HSE06 on r2SCAN+rVV10 geometries gives an unsupported 6-cation-layer HfO₂ (100) slab cleaved from the monoclinic P21/c phase (with 2 H2O taken up on each face per 27 Å² cell) (remark: this method missed its lab check; sensitive to the arrangement of H; the k-mesh can miss a band edge) an ionisation energy (from the bulk band edge, mean of both faces) of 7.94 eV.
one-shot HSE06 on r2SCAN+rVV10 orbitals and geometries predicts that a vacuum-separated ZrO₂ (010) slab containing 6 cation planes and constructed from the antipolar orthorhombic structure (space group Pbca) (indexed on a 10.1 × 5.3 × 5.1 Å cell, with 2 × (O replaced by 2 F) on each face per 51 Å² cell) (remark: not checked against measurements; the k-mesh can miss a band edge) has an ionisation energy (mean of both faces) of 8.99 eV, an electron affinity (mean of both faces) of 3.48 eV and a calculated band gap (counting any surface states) of 5.5 eV.
r2SCAN+rVV10 predicts that an unsupported 6-cation-layer Hf₀.₅Zr₀.₅O₂ (100) slab cleaved from the monoclinic P21/c phase (Hf and Zr in alternate planes, with 2 × (O replaced by NH) on each face per 27 Å² cell) (remark: the same calculation in HSE06 missed its lab check; sensitive to the arrangement of H; the k-mesh can miss a band edge) has an ionisation energy (from the bulk band edge, mean of both faces) of 6.15 eV.